Relaxed structures from a DFT study of these cases:
- N on O's site with added H near the interface of amorphous Al2O3 on amorphous In3GaZn2O8
- N on O's site near the interface of amorphous Al2O3 on amorphous In3GaZn2O8

They can include metastable forms and reference structures, such as a clean host or a free molecule. Learned potentials proposed many of the starting structures, and made any amorphous part.

A periodic cell (Al52Ga10HIn30NO157Zn20, charge +1, net moment 1 μB), relaxed in r2SCAN:
271
Lattice="11 0 0 0 11 0 0 0 26.1985" pbc="T T T"
O 0.326 10.068 0.217
O 7.536 9.474 0.255
In 8.24 3.512 0.403
In 2.557 3.75 0.644
O 5.543 7.163 0.628
Zn 6.913 0.234 0.802
Zn 3.587 0.341 0.771
O 9.229 5.177 1.011
Ga 5.732 5.273 1.047
In 3.468 7.454 1.101
In 9.392 9.108 1.086
O 5.975 3.195 1.153
O 1.317 7.734 1.165
O 3.856 5.219 1.423
In 0.089 6.033 1.418
Zn 0.051 2.434 1.622
O 9.187 2.236 1.718
O 3.273 9.673 1.734
O 3.295 2.038 1.916
Zn 1.339 9.711 1.96
O 1.046 3.983 2.278
O 5.846 0.105 2.437
O 9.442 7.494 2.423
O 0.869 0.8 2.559
O 8.862 10.513 2.591
Zn 8.464 5.722 2.712
In 5.332 2.122 2.79
O 6.531 5.631 2.758
O 3.948 7.265 3.166
Zn 4.127 5.188 3.42
Ga 10.342 0.109 3.496
Ga 2.341 1.545 3.473
Zn 8.877 2.734 3.538
O 0.571 6.518 3.625
O 0.25 9.448 3.644
In 4.301 9.462 3.553
O 7.166 1.974 3.925
O 9.448 4.51 4.019
Ga 10.199 7.743 4.128
In 7.28 10.703 4.138
O 4.702 3.52 4.213
O 6.16 8.93 4.229
O 3.536 0.361 4.275
In 0.651 4.444 4.32
Zn 2.317 7.127 4.274
O 10.049 1.499 4.618
In 6.43 6.888 4.558
O 2.659 5.297 4.834
O 1.769 2.576 4.897
O 8.55 7.135 5.036
O 2.958 8.714 5.218
Zn 1.197 9.5 5.377
In 6.32 2.868 5.619
O 8.819 10.166 5.622
O 6.865 4.979 5.669
O 10.857 8.11 5.915
Zn 4.308 0.482 6.033
O 6.349 0.513 5.958
In 8.964 5.003 6.063
In 3.153 3.872 6.171
O 0.107 4.839 6.32
O 5.205 6.924 6.277
In 9.178 1.046 6.485
Zn 1.182 1.595 6.536
O 4.51 2.351 6.607
O 8.145 2.944 6.746
In 8.889 8.408 6.86
O 1.237 10.661 6.873
Zn 0.396 6.568 7.059
In 3.9 8.232 7.091
Zn 5.89 5.456 7.306
O 10.628 1.947 7.57
O 4.368 10.261 7.589
O 9.364 6.431 7.683
O 2.117 2.858 7.753
O 1.796 7.761 7.867
In 6.47 10.771 7.938
O 7.203 8.793 8.046
O 4.191 4.691 8.052
Ga 0.941 9.479 8.218
O 8.372 0.576 8.423
In 3.994 2.517 8.679
In 7.792 2.774 8.841
O 10.183 9.187 8.803
O 5.96 1.687 8.876
O 6.845 4.798 8.912
In 0.391 3.031 9.118
O 4.444 8 9.197
Zn 8.643 5.589 9.279
O 9.444 3.823 9.741
Zn 2.226 7.498 9.796
In 3.983 10.012 9.819
O 3.331 0.961 9.882
In 6.563 8.148 9.918
O 1.826 9.617 9.851
In 4.796 5.206 10.003
In 9.331 0.11 10.192
Ga 10.109 8.086 10.343
O 10.988 1.307 10.406
O 1.797 3.878 10.392
O 8.478 7.201 10.428
O 6.066 10.204 10.426
O 0.474 6.938 10.626
Zn 1.64 0.416 10.687
O 4.602 3.228 10.714
Zn 5.944 1.55 10.829
O 7.932 1.653 10.924
O 3.162 6.341 11.005
O 5.98 6.46 11.123
O 9.823 9.532 11.539
Ga 2.945 3.018 11.596
In 9.179 2.993 11.889
In 1.335 5.438 11.886
O 3.783 9.493 12.018
Zn 7.811 6.456 12.194
N 2.22 1.389 12.287
In 4.462 7.379 12.323
O 10.847 3.985 12.43
H 4.191 1.17 12.627
O 7.913 4.572 12.595
Zn 5.648 10.172 12.605
O 5.176 1.176 12.7
O 6.282 8.365 12.752
O 2.928 4.335 12.856
O 10.01 1.404 13.287
Ga 9.924 8.979 13.317
O 8.737 7.566 13.543
Ga 0.833 1.471 13.552
In 2.479 9.436 13.646
O 0.624 8.405 13.761
O 0.804 5.705 14.021
O 3.378 7.495 14.024
O 5.642 3.85 14.221
Al 10.928 4.219 14.161
Ga 5.884 2.025 14.277
Al 7.495 4.216 14.268
O 7.682 2.385 14.377
Zn 3.833 4.519 14.441
O 1.382 10.992 14.535
In 7.151 8.514 14.629
O 6.329 10.504 14.577
O 0.93 2.894 14.728
O 9.402 9.934 14.839
O 9.393 4.468 15.009
Al 0.712 7.114 14.983
In 9.144 1.079 15.204
O 7.245 5.698 15.343
O 3.064 9.389 15.715
O 5.196 1.55 15.941
O 4.038 5.785 15.95
Al 8.95 5.952 15.937
O 10.173 7.26 15.899
Al 3.626 7.639 15.876
O 5.61 7.694 15.952
O 1.901 6.891 16.23
Al 6.119 0.036 16.251
O 2.998 3.543 16.275
Al 9.752 8.974 16.342
Al 1.829 10.544 16.259
Al 5.758 5.871 16.416
Al 1.207 2.651 16.491
O 8.05 8.517 16.643
O 10.372 2.069 16.675
Al 2.339 5.202 16.716
O 7.787 0.416 16.755
O 2.049 1.161 16.877
O 0.288 9.74 16.921
Al 4.513 2.879 16.976
O 0.624 4.326 17.018
O 5.727 4.178 17.213
Al 9.758 3.58 17.403
O 5.474 9.852 17.377
O 8.863 5.158 17.516
Al 6.511 8.286 17.508
O 8.021 2.88 17.82
O 3.836 7.767 17.872
O 6.604 6.421 17.971
Al 7.25 4.452 18.12
O 2.578 10.276 18.209
Al 7.881 1.222 18.333
Al 4.071 9.422 18.356
O 4.18 2.052 18.468
O 2.522 5.314 18.463
Al 2.515 1.149 18.724
Al 0.821 9.64 18.669
O 1.403 2.595 18.806
Al 2.688 6.979 18.962
Al 1.085 4.387 19.112
O 6.439 0.616 19.165
O 10.17 3.507 19.189
O 1.306 8.02 19.16
O 9.303 0.889 19.345
O 6.791 8.568 19.256
O 10.126 9.114 19.252
O 0.01 5.772 19.445
Al 10.857 1.866 19.542
O 0.771 0.229 19.555
Al 7.185 6.834 19.702
O 7.477 4.765 19.87
Al 10.639 7.46 19.908
Al 5.049 1.573 19.979
Al 9.406 5.062 19.968
O 8.896 6.836 20.038
O 4.501 9.392 20.144
Al 6.347 10.023 20.303
Al 9.447 10.366 20.26
O 3.32 0.91 20.41
O 3.4 6.807 20.56
O 1.805 4.334 20.911
O 5.9 6.42 20.875
O 5.887 2.865 20.967
O 7.942 10.238 21.076
O 0.405 1.922 21.279
Al 6.101 4.666 21.327
Al 4.794 7.795 21.307
O 5.538 0.399 21.393
Al 0.924 0.209 21.468
O 2.047 9.843 21.547
Al 3.76 10.509 21.491
O 9.809 4.656 21.642
O 0.122 7.45 21.623
Al 2.911 5.521 21.656
O 10.383 10.416 21.734
O 6.134 8.819 21.973
Al 1.337 3.113 22.099
O 4.33 4.596 22.212
Al 6.477 1.709 22.305
Al 1.667 8.175 22.396
Al 0.079 5.777 22.537
O 3.591 8.294 22.591
O 8.14 2.3 22.692
Al 7.525 9.593 22.665
O 7.151 4.869 22.831
O 1.854 6.325 22.817
O 2.73 2.426 23.009
Al 8.785 4.098 22.98
O 0.609 4.064 23.343
O 3.947 10.928 23.302
O 0.981 0.43 23.434
Al 10.416 10.011 23.435
Al 4.108 3.415 23.518
O 8.944 8.91 23.481
O 7 0.097 23.577
O 5.555 2.403 23.69
O 9.789 5.899 23.783
Al 2.614 0.871 23.886
O 0.707 8.818 23.868
O 4.961 6.439 24.089
Al 6.511 5.766 24.239
Al 4.099 7.909 24.219
Al 8.502 1.498 24.262
Al 9.205 7.388 24.43
Al 5.377 10.804 24.354
O 9.799 0.325 24.577
O 9.308 3.364 24.606
O 5.342 9.1 24.826
O 7.51 7.119 24.85
Al 0.035 3.86 24.973
O 3.977 3.394 25.302
Al 0.495 0.61 25.371
O 2.773 8.045 25.353
O 2.314 0.621 25.562
Al 5.656 2.592 25.593
O 6.56 4.604 25.577
Al 0.981 8.41 25.629
O 7.428 1.784 25.66
O 5.156 0.767 25.835
O 10.226 7.767 25.814
Al 6.507 8.215 25.834
O 0.429 2.338 25.863
O 0.994 4.959 25.974

A periodic cell (Al52Ga10HIn30NO157Zn20, charge +2), relaxed in r2SCAN:
271
Lattice="11 0 0 0 11 0 0 0 26.1985" pbc="T T T"
O 7.54 9.481 0.248
O 0.31 10.076 0.216
In 8.234 3.5 0.423
O 5.546 7.177 0.64
In 2.564 3.748 0.66
Zn 6.907 0.231 0.8
Zn 3.575 0.337 0.754
O 9.236 5.156 1.022
Ga 5.738 5.286 1.05
In 3.462 7.456 1.087
O 1.31 7.744 1.148
In 9.392 9.108 1.081
O 5.987 3.179 1.165
O 3.866 5.217 1.431
In 0.087 6.041 1.392
Zn 0.053 2.397 1.628
O 9.185 2.214 1.733
O 3.27 9.677 1.728
O 3.304 2.015 1.925
Zn 1.335 9.71 1.955
O 1.058 3.942 2.268
O 9.451 7.48 2.403
O 5.864 0.082 2.451
O 0.87 0.777 2.594
O 8.873 10.491 2.619
Zn 8.479 5.7 2.725
In 5.34 2.101 2.801
O 6.538 5.625 2.767
O 3.946 7.271 3.153
Zn 4.153 5.188 3.425
Ga 10.345 0.075 3.545
Ga 2.361 1.509 3.483
In 4.316 9.45 3.536
Zn 8.894 2.683 3.562
O 0.583 6.49 3.591
O 0.263 9.419 3.646
O 7.171 1.939 3.949
O 9.462 4.467 4.021
Ga 10.22 7.718 4.107
O 4.72 3.511 4.235
In 7.298 10.676 4.166
O 3.585 0.352 4.29
In 0.671 4.425 4.294
Zn 2.321 7.114 4.26
O 6.155 8.922 4.281
In 6.462 6.876 4.563
O 10.051 1.464 4.676
O 2.667 5.278 4.818
O 1.787 2.548 4.907
O 8.578 7.097 5.015
O 2.956 8.703 5.218
Zn 1.203 9.489 5.377
In 6.34 2.834 5.641
O 8.865 10.128 5.629
O 6.9 4.943 5.682
O 10.896 8.054 5.893
Zn 4.376 0.425 6.049
O 6.426 0.494 6.042
In 3.181 3.83 6.13
In 8.997 4.943 6.065
O 5.159 6.83 6.223
O 0.148 4.796 6.305
Zn 1.152 1.608 6.534
In 9.168 0.979 6.552
O 4.521 2.306 6.613
O 8.148 2.903 6.797
In 8.938 8.353 6.853
O 1.122 10.672 6.866
Zn 0.427 6.524 7.043
In 3.907 8.178 7.067
Zn 5.898 5.424 7.288
O 10.593 2.097 7.514
O 4.375 10.201 7.59
O 9.391 6.352 7.666
O 2.121 2.829 7.781
O 1.813 7.713 7.869
O 7.185 8.69 7.925
O 4.193 4.658 8.022
In 6.513 10.718 8.03
Ga 0.926 9.424 8.18
O 8.429 0.554 8.538
In 4.011 2.498 8.672
O 10.203 9.029 8.721
O 5.945 1.665 8.943
In 7.769 2.766 8.882
O 6.835 4.802 8.909
In 0.379 3.06 9.135
O 4.425 7.874 9.169
Zn 8.649 5.578 9.27
O 9.438 3.835 9.836
Zn 2.203 7.433 9.803
In 6.587 8.069 9.812
O 1.842 9.605 9.797
In 4.022 9.943 9.791
O 3.373 0.922 9.908
In 4.748 5.262 9.968
O 6.12 10.103 10.203
O 0.045 1.226 10.271
Ga 10.12 8.07 10.32
In 9.236 0.224 10.449
O 8.491 7.185 10.419
O 1.719 3.853 10.486
Zn 1.679 0.355 10.619
O 4.55 3.286 10.68
O 0.47 6.911 10.687
Zn 5.842 1.609 10.912
O 7.858 1.786 10.933
O 3.142 6.3 11.055
O 5.988 6.461 11.112
O 9.846 9.527 11.519
Ga 2.984 2.937 11.619
In 8.981 3.155 11.985
In 1.308 5.382 11.956
O 3.781 9.485 11.963
N 2.039 1.372 12.166
Zn 7.782 6.585 12.208
In 4.492 7.413 12.283
O 5.294 1.188 12.687
O 10.828 3.76 12.696
O 7.921 4.743 12.742
O 6.266 8.464 12.725
Zn 5.576 10.283 12.73
O 2.84 4.201 12.935
O 9.814 1.235 13.046
Ga 0.493 1.954 13.024
Ga 9.932 9.043 13.319
O 8.739 7.646 13.554
In 2.527 9.42 13.614
O 0.64 8.486 13.789
O 0.686 5.742 13.969
O 3.404 7.481 13.985
Ga 5.927 2.014 14.187
O 5.687 3.863 14.269
O 7.745 2.44 14.374
Al 7.496 4.261 14.387
Zn 3.887 4.48 14.419
H 1.992 0.856 14.515
O 1.496 0.026 14.55
Al 0.024 4.229 14.562
In 7.12 8.507 14.628
O 6.361 10.469 14.642
O 0.893 2.66 14.687
O 9.46 9.976 14.866
Al 0.702 7.148 14.96
In 9.182 1.082 15.153
O 9.353 4.44 15.228
O 7.248 5.751 15.42
O 3.117 9.372 15.684
Al 3.641 7.627 15.845
O 5.265 1.577 15.913
O 4.038 5.775 15.922
O 10.194 7.283 15.914
O 5.601 7.7 15.966
Al 8.92 6.042 16.057
O 3.018 3.515 16.24
O 1.92 6.909 16.165
Al 6.149 0.062 16.277
Al 1.902 10.468 16.337
Al 9.765 8.995 16.352
Al 1.235 2.609 16.48
O 0.626 4.389 16.481
Al 5.735 5.889 16.453
Al 2.339 5.197 16.625
O 8.075 8.464 16.642
O 10.368 2.075 16.689
O 7.832 0.422 16.754
O 2.094 1.124 16.846
Al 4.542 2.873 16.941
O 0.322 9.729 16.918
O 5.706 4.207 17.245
Al 9.661 3.609 17.282
O 5.489 9.859 17.389
Al 6.526 8.3 17.513
O 8.861 5.225 17.63
O 7.991 2.923 17.786
O 3.823 7.745 17.86
O 6.582 6.441 18.004
Al 7.217 4.489 18.16
O 2.595 10.248 18.182
Al 7.888 1.257 18.311
O 4.187 2.057 18.44
O 2.41 5.308 18.384
Al 4.087 9.395 18.351
O 1.403 2.671 18.629
Al 2.527 1.166 18.69
Al 0.823 9.653 18.674
Al 2.654 6.962 18.929
O 6.448 0.651 19.147
O 10.216 3.559 19.074
Al 1.108 4.397 19.245
O 1.294 8.03 19.154
O 10.128 9.156 19.247
O 9.307 0.928 19.326
O 6.799 8.594 19.259
Al 10.859 1.896 19.435
O 0.812 0.289 19.474
O 0.037 5.794 19.476
Al 7.181 6.866 19.725
O 7.47 4.778 19.898
Al 9.4 5.087 19.906
Al 10.632 7.492 19.912
Al 5.053 1.602 19.962
O 8.9 6.863 20.016
O 4.492 9.401 20.133
Al 9.425 10.406 20.247
Al 6.34 10.05 20.296
O 3.304 0.944 20.385
O 3.394 6.784 20.519
O 1.856 4.314 20.922
O 5.896 6.441 20.888
O 5.878 2.884 20.969
O 7.932 10.273 21.072
O 0.44 1.975 21.174
Al 6.103 4.682 21.341
Al 4.779 7.812 21.286
Al 0.938 0.257 21.425
O 5.522 0.42 21.366
O 2.044 9.866 21.509
Al 3.757 10.544 21.464
O 9.809 4.666 21.592
O 0.098 7.496 21.627
Al 2.926 5.542 21.672
O 10.394 10.467 21.692
O 6.118 8.842 21.956
Al 1.335 3.108 22.116
O 4.338 4.62 22.231
Al 6.477 1.719 22.307
Al 1.655 8.203 22.384
Al 0.051 5.798 22.51
O 3.571 8.271 22.575
O 8.142 2.322 22.683
Al 7.509 9.612 22.657
O 7.149 4.884 22.84
O 1.821 6.333 22.789
O 2.74 2.452 23.016
Al 8.796 4.136 22.968
O 0.576 4.067 23.331
O 3.941 10.933 23.28
O 0.983 0.497 23.371
O 8.941 8.93 23.448
Al 10.407 10.037 23.39
Al 4.117 3.435 23.534
O 6.976 0.112 23.555
O 5.556 2.414 23.695
O 9.746 5.908 23.738
Al 2.615 0.885 23.867
O 0.713 8.872 23.852
O 4.951 6.44 24.116
Al 4.092 7.914 24.209
Al 8.524 1.545 24.258
Al 6.507 5.774 24.251
Al 5.367 10.81 24.343
Al 9.191 7.406 24.405
O 9.807 0.343 24.544
O 9.306 3.373 24.605
O 7.502 7.137 24.842
O 5.334 9.107 24.816
Al 0.038 3.845 24.976
O 3.98 3.392 25.317
O 2.763 8.052 25.338
Al 0.487 0.608 25.358
O 2.303 0.596 25.535
Al 5.659 2.587 25.601
O 6.562 4.615 25.595
Al 0.974 8.43 25.614
O 7.433 1.783 25.655
O 5.152 0.765 25.832
O 10.227 7.77 25.782
Al 6.5 8.226 25.832
O 0.423 2.325 25.866
O 0.998 4.949 25.969

A periodic cell (Al52Ga10HIn30NO157Zn20, charge +2), relaxed in r2SCAN:
271
Lattice="11 0 0 0 11 0 0 0 26.1985" pbc="T T T"
O 0.334 10.07 0.22
O 7.538 9.467 0.265
In 8.261 3.502 0.381
In 2.561 3.75 0.646
O 5.559 7.152 0.643
Zn 6.899 0.218 0.811
Zn 3.583 0.342 0.767
O 9.234 5.164 1.03
Ga 5.739 5.26 1.052
In 3.481 7.452 1.103
In 9.398 9.117 1.09
O 5.976 3.188 1.165
O 1.33 7.736 1.171
O 3.862 5.215 1.433
In 0.089 6.043 1.404
Zn 0.061 2.426 1.62
O 9.193 2.243 1.733
O 3.276 9.678 1.738
O 3.302 2.034 1.927
Zn 1.341 9.708 1.962
O 1.054 3.971 2.283
O 9.433 7.495 2.424
O 5.85 0.095 2.461
O 0.87 0.797 2.576
O 8.864 10.52 2.602
Zn 8.465 5.718 2.719
In 5.334 2.118 2.8
O 6.529 5.619 2.776
O 3.958 7.274 3.175
Zn 4.133 5.19 3.422
Ga 10.345 0.103 3.514
Ga 2.348 1.537 3.478
Zn 8.885 2.724 3.55
O 0.571 6.518 3.618
O 0.251 9.443 3.648
In 4.304 9.471 3.552
O 7.171 1.967 3.941
O 9.447 4.501 4.033
Ga 10.198 7.741 4.123
O 4.706 3.52 4.237
In 7.283 10.696 4.153
O 3.557 0.372 4.291
In 0.655 4.452 4.312
Zn 2.316 7.133 4.265
O 6.145 8.937 4.285
O 10.058 1.494 4.644
In 6.429 6.888 4.554
O 2.659 5.298 4.828
O 1.777 2.574 4.905
O 8.546 7.125 5.036
O 2.94 8.726 5.223
Zn 1.181 9.504 5.393
In 6.332 2.863 5.633
O 8.834 10.157 5.618
O 6.871 4.976 5.694
O 10.852 8.1 5.911
Zn 4.344 0.474 6.043
O 6.386 0.517 6.008
In 3.176 3.85 6.133
In 8.975 5 6.072
O 0.124 4.847 6.321
O 5.166 6.884 6.255
In 9.166 1.025 6.499
Zn 1.148 1.627 6.525
O 4.524 2.344 6.629
O 8.153 2.94 6.763
In 8.89 8.397 6.856
O 1.116 10.701 6.87
Zn 0.403 6.576 7.062
In 3.891 8.228 7.077
Zn 5.876 5.458 7.305
O 10.596 2.092 7.515
O 4.355 10.258 7.603
O 9.371 6.42 7.688
O 2.117 2.836 7.762
O 1.781 7.797 7.87
O 4.179 4.687 8.039
O 7.191 8.768 8.015
In 6.471 10.759 7.999
Ga 0.911 9.507 8.23
O 8.387 0.593 8.448
In 3.998 2.533 8.689
O 10.161 9.183 8.8
O 5.949 1.69 8.919
In 7.781 2.776 8.855
O 6.827 4.806 8.897
In 0.383 3.073 9.141
O 4.44 7.949 9.163
Zn 8.636 5.583 9.277
O 9.427 3.819 9.759
Zn 2.197 7.518 9.794
O 1.823 9.662 9.845
In 3.99 9.966 9.822
O 3.371 0.949 9.909
In 6.565 8.114 9.892
In 4.741 5.251 9.998
In 9.306 0.121 10.245
O 0.033 1.252 10.289
Ga 10.088 8.091 10.338
O 1.799 3.918 10.383
O 8.469 7.188 10.427
O 6.079 10.161 10.352
O 0.459 6.954 10.62
Zn 1.694 0.468 10.703
O 4.574 3.268 10.703
Zn 5.913 1.643 10.88
O 7.915 1.667 10.945
O 3.141 6.377 11.008
O 5.967 6.457 11.126
O 9.809 9.53 11.542
Ga 2.924 3.05 11.618
In 9.144 3.011 11.933
In 1.323 5.473 11.896
O 3.785 9.472 11.995
Zn 7.803 6.469 12.204
N 2.345 1.376 12.299
In 4.471 7.375 12.341
O 10.847 3.986 12.41
H 4.114 1.161 12.615
O 7.883 4.585 12.594
Zn 5.631 10.186 12.602
O 5.13 1.161 12.683
O 6.285 8.389 12.746
O 2.933 4.382 12.855
O 10.05 1.39 13.234
Ga 9.93 8.976 13.319
Ga 0.882 1.465 13.504
O 8.733 7.571 13.544
In 2.489 9.447 13.638
O 0.632 8.405 13.75
O 0.789 5.712 14.014
O 3.375 7.505 14.024
Al 10.932 4.215 14.148
O 5.639 3.807 14.221
Ga 5.891 1.974 14.26
O 7.697 2.367 14.317
Al 7.472 4.205 14.265
Zn 3.841 4.491 14.451
O 1.368 10.987 14.524
In 7.152 8.536 14.627
O 6.332 10.535 14.57
O 0.951 2.887 14.689
O 9.408 9.939 14.832
O 9.391 4.458 14.985
Al 0.715 7.12 14.982
In 9.165 1.08 15.173
O 7.242 5.689 15.335
O 3.069 9.396 15.706
O 5.213 1.552 15.944
O 4.045 5.789 15.944
Al 8.954 5.945 15.915
O 10.171 7.264 15.889
Al 3.631 7.644 15.875
O 5.617 7.701 15.946
O 1.905 6.893 16.225
Al 6.134 0.043 16.26
O 3.01 3.544 16.256
Al 9.754 8.979 16.34
Al 1.833 10.546 16.255
Al 5.764 5.877 16.415
Al 1.217 2.65 16.458
O 10.383 2.077 16.639
O 8.051 8.535 16.636
O 7.807 0.423 16.742
Al 2.347 5.203 16.709
O 2.056 1.165 16.864
O 0.294 9.741 16.915
Al 4.529 2.883 16.966
O 0.635 4.321 16.997
O 5.738 4.184 17.21
Al 9.77 3.579 17.394
O 5.483 9.855 17.378
O 8.876 5.158 17.497
Al 6.519 8.29 17.508
O 8.035 2.882 17.812
O 3.842 7.772 17.866
O 6.617 6.427 17.966
Al 7.265 4.455 18.111
O 2.584 10.28 18.201
Al 7.897 1.224 18.325
Al 4.078 9.427 18.354
O 4.189 2.058 18.457
O 2.527 5.312 18.456
Al 2.528 1.153 18.713
Al 0.829 9.641 18.663
O 1.411 2.59 18.808
Al 2.697 6.978 18.953
Al 1.102 4.377 19.114
O 6.452 0.619 19.16
O 10.182 3.507 19.183
O 1.312 8.018 19.154
O 10.132 9.11 19.244
O 9.315 0.888 19.341
O 6.804 8.569 19.256
Al 10.868 1.863 19.545
O 0.025 5.763 19.46
O 0.778 0.223 19.558
Al 7.197 6.835 19.698
O 7.49 4.767 19.864
Al 10.648 7.46 19.895
Al 5.059 1.577 19.964
Al 9.413 5.052 19.977
O 8.912 6.832 20.038
O 4.511 9.395 20.143
Al 6.36 10.026 20.301
Al 9.457 10.364 20.256
O 3.336 0.912 20.399
O 3.412 6.804 20.55
O 1.819 4.324 20.907
O 5.913 6.423 20.875
O 5.891 2.873 20.958
O 7.954 10.237 21.078
O 0.412 1.916 21.282
Al 6.107 4.671 21.325
Al 4.803 7.797 21.302
O 5.551 0.404 21.392
Al 0.932 0.202 21.465
Al 3.776 10.521 21.485
Al 2.925 5.515 21.641
O 0.139 7.444 21.617
O 2.067 9.844 21.553
O 9.807 4.645 21.654
O 10.397 10.398 21.73
O 6.138 8.823 21.976
Al 1.353 3.103 22.098
O 4.338 4.596 22.215
Al 6.469 1.723 22.291
Al 1.689 8.181 22.401
Al 0.084 5.76 22.547
O 3.601 8.272 22.597
O 8.139 2.273 22.693
Al 7.539 9.581 22.663
O 7.158 4.853 22.831
O 1.856 6.322 22.796
O 2.744 2.415 23.006
Al 8.775 4.048 22.972
O 0.63 4.06 23.341
O 3.96 10.919 23.303
O 0.985 0.422 23.437
Al 10.427 10.001 23.433
Al 4.114 3.413 23.522
O 8.956 8.898 23.48
O 7.022 0.081 23.599
O 5.562 2.398 23.693
O 9.832 5.911 23.805
Al 2.622 0.862 23.884
O 0.717 8.807 23.869
O 4.975 6.424 24.11
Al 6.527 5.753 24.245
Al 4.113 7.895 24.223
Al 8.456 1.419 24.252
Al 9.221 7.386 24.442
Al 5.385 10.791 24.359
O 9.799 0.306 24.576
O 9.309 3.373 24.603
O 5.352 9.088 24.832
O 7.526 7.106 24.858
Al 0.034 3.864 24.966
O 3.983 3.39 25.307
Al 0.494 0.612 25.365
O 2.783 8.036 25.355
O 2.315 0.629 25.562
Al 5.661 2.587 25.601
O 6.57 4.589 25.583
Al 0.992 8.411 25.634
O 7.431 1.77 25.671
O 5.16 0.757 25.841
O 10.237 7.768 25.831
Al 6.519 8.201 25.839
O 0.419 2.337 25.865
O 0.998 4.954 25.978
